First-principles data

clean TiN(100) vs. a-SiO2 with 4.1 OH/nm², initial uptake of HfCl4 after the inhibitor ethanol (100 Pa; a layer with a one-molecule gap in each cell wherever it stays), precursor partial pressure 10 Pa | transition-state theory on optB88-vdW//r2SCAN+rVV10 (no better than guessing on published processes) (remark: r2SCAN+rVV10 missed its lab check on sticking probabilities; first steps on ideal surfaces, not a film's selectivity; one patch of a glass that a learned potential made; the slab has a lower form; this approach missed its lab check on selectivity; uptake on TiN(100) is rough) | log10(rate on TiN(100) / rate on SiO2) at 150 °C: -0.9 | log10(rate on TiN(100) / rate on SiO2) at 250 °C: -1.6 | log10(rate on TiN(100) / rate on SiO2) at 350 °C: -1.9